Computed values

Calculations on Ti12Mo4N15 (titanium molybdenum nitride) [I4/mmm] with DFT-r2SCAN yield a density of 6.39 g/cm³, an energy above competing phases of 33 meV/atom, a cohesive energy of 6.43 eV/atom and a states at Fermi level of 0.45 per eV per atom.
With DFT-r2SCAN, we obtain for Y2ScPtC (yttrium scandium platinum carbide) [Cmcm] a density of 7.07 g/cm³, an energy above competing phases of 72 meV/atom, a cohesive energy of 5.90 eV/atom and a states at Fermi level of 0.68 per eV per atom.